Simulation summary

Crystal & Space group & Functional & Theoretical band gap [eV] \\
\hline
Ge3N4 & P31c & PBE+D3 & 2.50 \\
CsAuAgCl3 & Ama2 & PBE0@PBE & 4.23 \\